Computed values

r2SCAN gives S_Al at the Σ3 (112)[1-10] STGB in L1₂ Al3Sc (number of solute atoms per unit GB area = 0.61 nm⁻²) a min. S-Sc interatomic distance, d_min of 2.61 Å, a min. S-Al interatomic distance, d_min of 2.72 Å, a q_Bader(S solute) of -1.56 e and an expansion normal to the boundary relative to the clean boundary of -0.01 Å.